First-principles data

Calculations on NbTi3N4 (space group P4/mmm) (on the lattice of HfTi3N4) with r²SCAN yield a density of states within about 0.2 eV of the Fermi energy of 0.428 states/eV per atom.
With optB88-vdW, we obtain for ScSe (scandium monoselenide) (space group P6₃/mmc) (on the lattice of ScTe) a density of states within about 0.2 eV of the Fermi energy of 0.907 states/eV per atom and a mean Fermi velocity ⟨v_F⟩ of 2.755 10⁵ m/s.